Simulation summary

crystal; symmetry; system; theory; remark; result
PbGeSiN4; Pm; -; PBEsol; doubtful; hole effective mass (harmonic mean over directions) 1.590 m0
monoclinic Sr2MgB2O6; C2/m, #12; (010) biaxial strain, ε = +1.5%; PBE; doubtful; hole effective mass (harmonic mean over directions) 2.342 m0
monoclinic FePdAs2Se2; P21, #4; -; PBEsol; doubtful: the gap is so narrow that the bands may be inverted; hole effective mass (harmonic mean over directions) 0.901 m0
orthorhombic SrPbSn2O6; Pmm2, #25; -; PBE; doubtful; hole effective mass (harmonic mean over directions) 1.727 m0
MgCdSnGeO6; R3; -1.5% biaxial strain in the (0001) plane; GLLB-SC; -; hole effective mass (harmonic mean over directions) 2.046 m0
Hf3ZrS5Se3; Cm; +1% biaxial strain in the (100) plane; r²SCAN+D3(BJ)-ATM; -; "hole effective mass (harmonic mean over directions) 0.317 m0; strain energy per atom 2.345 meV/atom; average of the two in-plane principal stresses (tension taken as positive) 1.549 GPa"
rhombohedral Li2TaVO6; R3, #146; +3% strain applied along the [0001] axis; PBE; -; "hole effective mass (harmonic mean over directions) 1.893 m0; strain energy per atom 5.032 meV/atom; uniaxial stress (tension positive) 5.368 GPa"
rhombohedral Li2HfTeO6; R3, #146; -; r2SCAN; doubtful: two programs disagree under PBEsol; hole effective mass (harmonic mean over directions) 2.407 m0
tetragonal BVO4; I-4, #82; -; MS2; -; hole effective mass (harmonic mean over directions) 2.520 m0
clinoenstatite (magnesium metasilicate); -; (010) biaxial strain, ε = +0.8%; PBEsol; doubtful; hole effective mass (harmonic mean over directions) 5.775 m0
Sc2AlIn3N6; C2/m; +2.25% shear strain between [100] and [010]; LDA; -; "hole effective mass (harmonic mean over directions) 0.485 m0; strain energy per atom 2.440 meV/atom; shearing stress 3.134 GPa"
MgZnO2; Pm; -; vdW-DF-cx; -; hole effective mass (harmonic mean over directions) 0.908 m0